BiBa₂SbO₆ [R3̄] | HSE06 hybrid DFT | net magnetization 0.00 Bohr magnetons per atom
Tl₄CsBr₃Cl₂ [R3̄m] | r2SCAN meta-GGA | net magnetization 0.00 Bohr magnetons per atom
SnIn₅Sb₃Te [P1] | r2SCAN+rVV10 | net magnetization 0.00 Bohr magnetons per atom
MoNbF₆ [P4/mmm] | r2SCAN+U | net magnetization 0.12 Bohr magnetons per atom
K2NiCoCl6 [P-3m1] | r2SCAN+U+rVV10 | net magnetization 0.00 Bohr magnetons per atom
FeMnBa₂O₅ [Aem2] | PBE+U | net magnetization 0.00 Bohr magnetons per atom
BeNbH₇ [I4/mmm] | r2SCAN meta-GGA | net magnetization 0.00 Bohr magnetons per atom
IrPb2 [I4/mmm] | DFT (PBE) | net magnetization 0.08 Bohr magnetons per atom
BiCaO₃ [P3] | r2SCAN meta-GGA | net magnetization 0.00 Bohr magnetons per atom
Ir₇Co₃Ce₄B₄ [R3̄m] | r2SCAN meta-GGA | net magnetization 0.05 Bohr magnetons per atom
LaNi4Cu [P-6m2] | r2SCAN meta-GGA | net magnetization 0.17 Bohr magnetons per atom
AgCs [Pm3̄m] | DFT (PBE) | net magnetization 0.00 Bohr magnetons per atom
CoBa₂O₄ [P2₁/c] | r2SCAN+U | net magnetization 0.00 Bohr magnetons per atom
LaCo [R-3m] | r2SCAN meta-GGA | net magnetization 0.00 Bohr magnetons per atom
SnThS₃ [Pnma] | r2SCAN+rVV10 | net magnetization 0.00 Bohr magnetons per atom
FeMnTlS₃ [Ama2] | r2SCAN meta-GGA | net magnetization 0.00 Bohr magnetons per atom
Pt₇Ir₂Hf₃ [P4/mmm] | r2SCAN meta-GGA | net magnetization 0.00 Bohr magnetons per atom
SnAuF₈ [Cc] | r2SCAN meta-GGA | net magnetization 0.00 Bohr magnetons per atom
Cs2Te [P42/mnm] | DFT (PBE) | net magnetization 0.00 Bohr magnetons per atom
Fe3GaO6 [Pna21] | r2SCAN+U | net magnetization 0.50 Bohr magnetons per atom
Tl₄CsF₅ [P1̄] | r2SCAN meta-GGA | net magnetization 0.00 Bohr magnetons per atom
PtPdK₂Cs₂ [P6̄m2] | r2SCAN meta-GGA | net magnetization 0.00 Bohr magnetons per atom
HfP₂S₆ [Fdd2] | r2SCAN+rVV10 | net magnetization 0.00 Bohr magnetons per atom
CePtBe [Pnma] | r2SCAN meta-GGA (remark: the magnetic order is undecided) | net magnetization 0.29 Bohr magnetons per atom
NpCoB4 [P4/mmm] | r2SCAN meta-GGA | net magnetization 0.62 Bohr magnetons per atom
Ir₂HoB₂ [Fddd] | DFT (PBE) (remark: 4f moments left out) | net magnetization 0.00 Bohr magnetons per atom
Au₂Y [I4/mmm] | r2SCAN meta-GGA | net magnetization 0.00 Bohr magnetons per atom
NaCl-type AgI | HSE06+D3 | net magnetization 0.00 Bohr magnetons per atom
RhNb₄P [I422] | r2SCAN meta-GGA | net magnetization 0.00 Bohr magnetons per atom
Pb₄Ir₄Ba₃ [I4̄3m] | r2SCAN meta-GGA | net magnetization 0.00 Bohr magnetons per atom
2H-NbLiSe₂ | optB86b-vdW | net magnetization 0.00 Bohr magnetons per atom
Zn₃Co₁₂Fe₂La₂ [R3m] | r2SCAN meta-GGA | net magnetization 1.29 Bohr magnetons per atom